Calculated properties

| formula | symmetry | system | method | remark | isotropic ⁹¹Zr hyperfine coupling a [MHz] |
|---|---|---|---|---|---|
| monoclinic ZrO₂ | P2₁/c, no. 14 | N substituting for O, charge 0, spin 1/2, on the O site with 3 Zr at a mean 2.09 Å, about C1 symmetry, nucleus: Zr with 6 O at 2.07 to 2.28 Å and 1 N at 2.12 Å, 2.12 Å from the atom with the most spin | HSE06 | this charge is never the stable one; the isotropic part is numerically unsure by about 3 MHz; the isotropic part lacks core polarization | 13.4 |